Calculated properties

Calculations on Y3ScGeBiSe2 (space group Pm) with HSE yield a density of states N(E) averaged over approximately EF ± 0.2 eV of 0.247 states/eV per atom.
With MS-B86bl, we obtain for NiCoAl4 (space group P3m1, no. 156) (remark: doubtful) a density of states N(E) averaged over approximately EF ± 0.2 eV of 0.440 states/eV per atom.